First-principles data

At the r2SCAN level, HgGeSe (space group Pmn21) (+3.6% biaxial strain in the (001) plane, other dimensions held) (remark: doubtful: it relaxed to a cell whose proportions differ from the given one's by over 8%) shows an energy relative to the unstrained structure of 7.814 meV atom⁻¹ and an avg. in-plane stress (+ = tension) of 1.256 GPa. At the MACE-MPA-0 (machine-learned potential) level, NiAs-type AlAs (space group P63/mmc, no. 194) (-1% [0001] uniaxial strain) shows an energy relative to the unstrained structure of 0.637 meV atom⁻¹ and a stress along the uniaxial loading direction (positive for tension) of -1.091 GPa. At the SevenNet-l3i5 (machine-learned potential) level, Pd2Pb (space group P63/mmc, no. 194) ((0001) in-plane biaxial strain of +1%) shows an energy relative to the unstrained structure of 2.186 meV atom⁻¹ and an avg. in-plane stress (+ = tension) of 1.847 GPa. At the PET-OMat-S (machine-learned potential) level, CuGa4AlTe8 (space group P-42m, no. 111) (+3% [001] uniaxial strain) shows an energy relative to the unstrained structure of 2.823 meV atom⁻¹ and a stress along the uniaxial loading direction (positive for tension) of 0.983 GPa. According to r2SCAN, Ca2SnO4 (space group Pbam, no. 55) ((001) biaxial strain, ε∥ = +3%, ε⊥ = 0) has an energy relative to the unstrained structure of 20.24 meV atom⁻¹ and an avg. in-plane stress (+ = tension) of 8.057 GPa. According to PBEsol, RuCu3Al8 (space group C222) (+1.2% biaxial strain in the (010) plane) (remark: doubtful) has an energy relative to the unstrained structure of 2.160 meV atom⁻¹. At the PET-MAD-S 1.6 (machine-learned potential) level, Ti5Rh (space group C2/m, no. 12) (+3.38% [001]/[010] shear strain) shows an energy relative to the unstrained structure of 3.860 meV atom⁻¹ and a shear stress σs of 2.313 GPa. According to PET-MAD-S 1.6 (machine-learned potential), RhAl2Cu2 (space group P4/m, no. 83) ((001) in-plane biaxial strain of -1%) (remark: doubtful: it relaxed to a cell whose proportions differ from the given one's by over 8%) has an energy relative to the unstrained structure of 0.870 meV atom⁻¹ and an avg. in-plane stress (+ = tension) of -1.040 GPa. At the r2SCAN level, AgCuO2 (space group P21/c) (+1.8% shear strain between [100] and [010]) shows an energy relative to the unstrained structure of 0.525 meV atom⁻¹ and a shear stress σs of 0.807 GPa. At the PET-OMat-S (machine-learned potential) level, Cu2Ni3Sn2 (space group Cm, no. 8) (+4.5% [100]/[010] shear strain) shows an energy relative to the unstrained structure of 2.245 meV atom⁻¹ and a shear stress σs of 1.019 GPa. At the MACE-MPA-0 (machine-learned potential) level, LaOsAl4 (space group Pmma, no. 51) ((010) in-plane biaxial strain of +1.2%) shows an energy relative to the unstrained structure of 2.644 meV atom⁻¹ and an avg. in-plane stress (+ = tension) of 1.792 GPa. According to MACE-MPA-0 (machine-learned potential), Mg2Ti2Ir2InAl (space group P-4m2, no. 115) ((001) in-plane biaxial strain of +1%) has an energy relative to the unstrained structure of 0.914 meV atom⁻¹ and an avg. in-plane stress (+ = tension) of 0.911 GPa. At the r²SCAN+D3(BJ) level, Bi2Se (space group P-3m1, no. 164) (+0.75% [11-20]/[1-100] shear strain) (remark: doubtful: the k-mesh, or the interpolation on it, may be too coarse) shows an energy relative to the unstrained structure of 0.157 meV atom⁻¹ and a shear stress σs of 0.213 GPa. At the PBEsol level, K4CdCl6 (space group R-3c, no. 167) ((0001) in-plane biaxial strain of -1.5%) shows an energy relative to the unstrained structure of 1.766 meV atom⁻¹ and an avg. in-plane stress (+ = tension) of -0.575 GPa. According to PET-MAD-S 1.6 (machine-learned potential), AuAg8 (space group I4/mmm, no. 139) ((001) biaxial strain, ε∥ = +1.5%, ε⊥ = 0) has an energy relative to the unstrained structure of 4.473 meV atom⁻¹ and an avg. in-plane stress (+ = tension) of 2.623 GPa. According to r²SCAN+D3(BJ), PdHF6 (space group C2/m, no. 12) ((001) in-plane biaxial strain of +1.5%) has an energy relative to the unstrained structure of -0.340 meV atom⁻¹ and an avg. in-plane stress (+ = tension) of 0.569 GPa. At the PET-OMAD-S (machine-learned potential) level, MoPd4Ag (space group Pmmm, no. 47) ((010) in-plane biaxial strain of +1.2%) shows an energy relative to the unstrained structure of 2.977 meV atom⁻¹ and an avg. in-plane stress (+ = tension) of 2.609 GPa. At the PBEsol+D3 level, Ca6SnSiO2 (space group P4/mmm, no. 123) ((110) in-plane biaxial strain of +2.4%) shows an energy relative to the unstrained structure of 10.64 meV atom⁻¹ and an avg. in-plane stress (+ = tension) of 3.286 GPa. At the AM05 level, SiGe7 (space group P-4m2, no. 115) (+1.5% [001] uniaxial strain) shows an energy relative to the unstrained structure of 1.517 meV atom⁻¹ and a stress along the uniaxial loading direction (positive for tension) of 1.448 GPa. At the PET-OMAD-S (machine-learned potential) level, Cu2HgSnSTe3 (space group Cm, no. 8) (+1% [010] uniaxial strain) shows an energy relative to the unstrained structure of 0.452 meV atom⁻¹ and a stress along the uniaxial loading direction (positive for tension) of 0.537 GPa. According to PET-OMat-S (machine-learned potential), BaLaTi2N5 (space group P4/mmm) (+1.5% uniaxial strain along [001]) has an energy relative to the unstrained structure of 1.676 meV atom⁻¹ and a stress along the uniaxial loading direction (positive for tension) of 2.445 GPa. At the r2SCAN level, stannite Cu2HgSnSe4 ((001) in-plane biaxial strain of +1%) shows an energy relative to the unstrained structure of 0.820 meV atom⁻¹ and an avg. in-plane stress (+ = tension) of 0.591 GPa. According to SOGGA, FeIr6Cu (space group P4/mmm, no. 123) (-2.4% [110] uniaxial strain) (remark: doubtful) has an energy relative to the unstrained structure of 7.061 meV atom⁻¹ and a stress along the uniaxial loading direction (positive for tension) of -12.63 GPa. At the PET-MAD-S 1.6 (machine-learned potential) level, Hg3Zn3Se4Te2 (space group P3m1, no. 156) ((0001) in-plane biaxial strain of +1%) shows an energy relative to the unstrained structure of 1.417 meV atom⁻¹ and an avg. in-plane stress (+ = tension) of 0.809 GPa. According to MACE-MPA-0 (machine-learned potential), Fe2PdMn6 (space group C2/m) (+0.8% biaxial strain in the (001) plane) (remark: not the ground state) has an energy relative to the unstrained structure of 0.964 meV atom⁻¹ and an avg. in-plane stress (+ = tension) of 1.575 GPa. According to GFN1-xTB (tight binding), Pb4SSe2Te (space group C2/m) (+0.75% biaxial strain in the (001) plane) has an energy relative to the unstrained structure of 1.349 meV atom⁻¹ and an avg. in-plane stress (+ = tension) of 1.099 GPa. At the PET-OMAD-S (machine-learned potential) level, Ga2Al4N3As3 (space group P3m1) (-0.8% uniaxial strain along [1-100]) shows an energy relative to the unstrained structure of 0.192 meV atom⁻¹ and a stress along the uniaxial loading direction (positive for tension) of -0.581 GPa. According to PET-OMat-S (machine-learned potential), CuFeBi (space group P4/nmm, no. 129) (+1.6% uniaxial deformation along [001], cell otherwise fixed) has an energy relative to the unstrained structure of 0.814 meV atom⁻¹ and a stress along the uniaxial loading direction (positive for tension) of 0.863 GPa. According to PET-OMat-S (machine-learned potential), LuBiC3N6 (space group R3, no. 146) ((0001) in-plane biaxial strain of +2%) has an energy relative to the unstrained structure of 3.182 meV atom⁻¹ and an avg. in-plane stress (+ = tension) of 1.503 GPa. According to r2SCAN, wolframite-type MgWO4 ((001) biaxial strain, ε∥ = +1%, ε⊥ = 0) has an energy relative to the unstrained structure of 1.902 meV atom⁻¹ and an avg. in-plane stress (+ = tension) of 3.215 GPa. At the MACE-MPA-0+D3(BJ) (machine-learned potential) level, CsMg3ZnPAs2 (space group Pmm2, no. 25) ((010) in-plane biaxial strain of -0.5%) shows an energy relative to the unstrained structure of 0.227 meV atom⁻¹ and an avg. in-plane stress (+ = tension) of -0.309 GPa. At the PBEsol level, anti-CdCl2-type Cs2O (space group R-3m, no. 166) ((0001) in-plane biaxial strain of +3%) shows an energy relative to the unstrained structure of 4.556 meV atom⁻¹ and an avg. in-plane stress (+ = tension) of 0.727 GPa.